Formula, Case, Theory, Remark, Result
a-Ga2O3, "reaction Ga-O + H2O → Ga-OH + H-O of one molecule with one Ga-O bond, transition state for attack at the Ga of one GaO4 unit, on a typical 1.82 Å bond whose leaving O is shared by 3 Ga at 119° and 133° to it", r²SCAN+rVV10, a learned potential made the glass; other bonds change too; the attacked bond doesn't fully break, Bader charge of the attacked Ga 1.97 e; Bader charge of the leaving O -1.33 e; Bader charge of the molecule's O -1.32 e; Bader charge of the transferred H 0.62 e
a-InGaZnO4, "reaction Ga-O + H2 → Ga-H + H-O of one molecule with one Ga-O bond, at one 2.13 Å bond picked for a low transition state, with the attacked Ga bonded to 5 O, and the leaving O to 2 Zn, 1 In and 1 Ga at angles of 93°, 121° and 129° to the bond, at the transition state", r²SCAN+rVV10, a learned potential made the glass; reducing the cations instead may be far more favourable, Bader charge of the attacked Ga 1.88 e; Bader charge of the leaving O -1.20 e; Bader charge of the molecule's attacking H -0.29 e; Bader charge of the transferred H 0.30 e